Simulation summary

crystal	case	method	remark	transition level above valence band of monolayer MoS2 (+1/0) [eV]	transition level above valence band of monolayer MoS2 (0/-1) [eV]
molybdenum vacancy near the interface of amorphous SiO2 on monolayer MoS2	depth 3.1 Å in the MoS2 monolayer from interface 2, 6 S neighbours	r2SCAN+rVV10	one site in one model; includes a wider rearrangement of the stack; the carrier is trapped on other atoms nearby; not converged with the cell's size; the same calculation in HSE06 missed its lab check	0.06	0.69